Calculated properties

| Formula | Symmetry | Case | Method | γ_surf [J/m^2] |
|---|---|---|---|---|
| CGeSi4 (11-20) surface | P3m1, no. 156 | film thickness 3.6 Å | PBEsol | 0.9 |
| AsGa2In2P3 (11-20) surface | R3m, no. 160 | film thickness 4.1 Å | PET-OMAD-S (machine-learned potential) | 0.6 |